Within r2SCAN, double perovskite Sr2YSbO6 is found to have a V/N of 14.1 Å^3/atom.
a cubic (3C) C drift region of thickness 10 µm and dopant density 7 × 10^15 cm^-3 was studied in Band-to-band tunnelling model with HSE06 gap and PBE momentum matrix elements (remark: an upper limit), where its log10 tunneling leakage at breakdown equals -20 A/cm².
Within r2SCAN, ZnSc2Ga2O7 [R3m, no. 160] is found to have a bulk modulus B0 of 193 GPa.
Na2CdCl4 [Pbam] was studied in G₀W₀@r2SCAN, where its calculated Eg (G0W0) equals 6.53 eV.